Compound & Case & Theory & Remark & Result \\
\hline
the reaction MoO2(acac)2(g) + 1/2 CH3OH(g) → Mo(s) + 4 CH3CHO(g) + 5/2 CO(g) & acac: acetylacetonate & rev-vdW-DF2 & this method missed its lab check, putting depositions too far uphill & E$_{elec}$(products) − E$_{elec}$(reactants) 6.21 eV; reaction Gibbs energy at 200 °C with all gaseous species at partial pressures of 1 bar 1.73 eV; reaction Gibbs energy at 300 °C with all gaseous species at partial pressures of 1 bar 0.90 eV; reaction Gibbs energy at 400 °C with all gaseous species at partial pressures of 1 bar 0.07 eV \\
gaseous MnCl(CO)2 & name: dicarbonylchloromanganese & binary-encounter-Bethe (BEB) theory on Hartree-Fock orbitals with an ωB97M-V threshold & not checked against measurements; Hartree-Fock's electronic state may differ from DFT's & peak value of the total electron ionisation cross-section Q$_{ion}$ 11.1 Å²; electron energy at the ionization cross section maximum 87 eV \\
unsupported 6-cation-layer (010) slab cleaved from ferroelectric o-ZrO$_2$ (Pca21) & polar c axis, coverage of 1 HF per 27 Å² on each face & r2SCAN+rVV10 & not checked against measurements; sensitive to the arrangement of H; the k-mesh can miss a band edge & electron affinity (EA) based on the bulk conduction band edge, averaged over the top and bottom surfaces 3.81 eV \\
isolated Au atom on a suspended pristine GaS monolayer & - & r2SCAN+rVV10 & not checked against measurements & barrier to cross the sheet from its most stable binding site 1.66 eV \\
SiFI$_2$* dissociation to SiFI* + I* on Ni-terminated δ-Ni$_2$Si(100) (cell axes ordered b < a < c) & - & r2SCAN+rVV10//rev-vdW-DF2 & not checked against measurements; an adsorbate has partly split & ΔE of reaction with adsorbates at infinite separation -0.72 eV \\
amorphous InGaZnO4 (cooled at 270 K/ps) & O atom (bonded to 2 Ga and 2 Zn; 3.63 Å from the defect) at an O vacancy (charge 0; the missing O was bonded to 1 In and 2 Zn; nearest metals Zn at 1.7 Å, Zn at 1.7 Å, In at 2.5 Å, Ga at 3.6 Å and Zn at 3.6 Å) & r²SCAN & such values missed their lab check; a learned potential made the glass; the sign means little, as η is near 1 & ¹⁷O C_Q 3.89 MHz; asymmetry η$_Q$ of the quadrupole coupling tensor 0.94 \\
gaseous Sb4 & name: tetraantimony & ωB97M-V//ωB97X-D3(BJ) & - & E(cation//cation) − E(cation//neutral) -0.38 eV \\
bare W(110) vs. AlN(0001), surface Al atoms ¾ NH$_2$-capped and ¼ NH$_3$-capped & initial uptake of tetrakis(dimethylamido)hafnium after the inhibitor bis(dimethylamino)dimethylsilane (100 Pa; a full layer wherever it stays), precursor pressure at the surface 10 Pa & transition-state theory on optB88-vdW//r2SCAN+rVV10 (no better than guessing on published processes) & r2SCAN+rVV10 missed its lab check on sticking probabilities; first steps on ideal surfaces, not a film's selectivity; this approach missed its lab check on selectivity; uptake on W(110) may be too high & lg of the substrate-to-substrate uptake rate ratio, W(110) divided by AlN, T = 150 °C -12.4; lg of the substrate-to-substrate uptake rate ratio, W(110) divided by AlN, T = 250 °C -10.5; lg of the substrate-to-substrate uptake rate ratio, W(110) divided by AlN, T = 350 °C -9.2 \\
gas-phase dissociative electron attachment e⁻ + ScH(NHMe)2 → ScH(NHMe) + NHMe⁻ & - & CCSD(T)//ωB97X-D3(BJ) & not checked against measurements & thermodynamic threshold energy at 0 K 3.81 eV \\
hcp Ru(0001) / B20 RhSi(001) junction & stack order bottom → top, 14:4 coincidence-lattice match, strained by at most 0.5%, twist angle 9° between consecutive crystals' close-packed rows & PBEsol + Landauer transport & the same calculation in r2SCAN missed its lab check on sharp joins of pure metals; an idealized interface; may not be converged; sensitive to the cell, as the crystal has few channels & specific resistance 22.3 fΩ m²; 1 − T̄ for electrons incident from the lower Ru (T̄ = mean transmission probability) 97.9 %; mean electron reflection probability for incidence from the upper RhSi 63.3 %; area-normalised Landauer conductance, G/A 0.03614 ×10¹⁵ S/m² \\
aluminium nitride (AlN) & pair made of Si at the Al position and a N self-interstitial, charge 0, atom: Al with 5 N at 1.91 to 2.05 Å, 2.0 Å from the defect & r2SCAN ΔSCF & such values missed their lab check, which had only other elements & Al 2p binding energy shift with respect to the pristine bulk 0.16 eV; initial-state Al 2p binding-energy shift with respect to the pristine crystal 0.23 eV; screening contribution to the Al 2p binding-energy shift with respect to the pristine crystal -0.07 eV \\
*NH$_2$NH → *NHNH + *H over Ru(10$\bar{1}$1) & - & harmonic transition-state theory on rev-vdW-DF2 & this method missed its lab check on barriers & log10 k$_f$(200 °C) in s⁻¹ 6.6; log10 k$_f$(300 °C) in s⁻¹ 7.7; log10 k$_f$(400 °C) in s⁻¹ 8.5; 300 °C reverse rate constant per site at unit coverages, log10(k/s⁻¹) 0.4 \\